Formula & Symmetry & Case & Method & Remark & Surface energy per unit area [J m⁻²] \\
\hline
Co$_{2}$Si (dicobalt silicide) & I4/mcm & (112) surface plane & DFT-r2SCAN & - & 1.96 \\
Fe2Al9 & P21/c & (110) surface & DFT-r2SCAN & - & 1.31 \\
HgReCl6 & R3 & (10-14) surface & r2SCAN+rVV10 & may be polar & 0.29 \\
Li3ScP2 & P-3m1 & (0001) surface & DFT-r2SCAN & may be polar & 0.87 \\
Fe$_{3}$GeH(110) surface & Pm$\bar{3}$m & - & DFT-r2SCAN & - & 1.51 \\
Heusler ScPd$_{2}$Ga(110) surface & - & - & DFT-r2SCAN & - & 1.28 \\
BeInAl$_{2}$SiN$_{5}$(101) surface & P1 & - & DFT-r2SCAN & may be polar & 2.01 \\
spinel CuV$_{2}$S$_{4}$(310) surface & - & - & r2SCAN+rVV10 & - & 0.82 \\
TiNb$_{4}$Te$_{8}$(0001) surface & P6$_{3}$/mmc & - & r2SCAN+rVV10 & - & 0.66 \\
MgAl$_{2}$Se$_{4}$(101) surface & I$\bar{4}$ & - & r2SCAN+rVV10 & may be polar & 0.68 \\
Y2Mn3Ni & R-3m & (02-21) surface & DFT-r2SCAN & - & 1.38 \\
Cs$_{10}$CrAs$_{14}$O$_{4}$I$_{2}$(010) surface & P1 & spin-paired calculation & r2SCAN+rVV10 & may be polar & 0.23 \\